First-principles data

Compound & Space group & Case & Method & Result & observed \\
\hline
GaBPSb & No. 156 & -4.5% uniaxial deformation along [0001] & PBEsol & bulk modulus B 107 GPa & - \\
fluorite-type PtAl2 & Fm-3m & +0.8% biaxial strain in the (110) plane & SevenNet-l3i5 (machine-learned potential) & E(ε) − E(0) 0.459 meV/atom; mean in-plane normal stress in the tension-positive convention 0.489 GPa & - \\
AuPd2In & No. 156 & - & r2SCAN & V/N 17.4 Å³ per atom & - \\
alpha-Al & - & - & PBEsol & cell parameter a 4.014 Å; density 2.770 g cm⁻³; mean nearest-neighbour distance 2.839 Å & a = 4.05 Å (fcc, 298 K, X-ray diffraction), density = 2698 kg/m³ (293 K) \\